DFT results

formula & space group & case & method & EA [eV] \\
\hline
rhombohedral GeBi$_{2}$Te$_{4}$ & #166 & freestanding sheet, 1L nanosheet & r2SCAN+rVV10 & 4.11 \\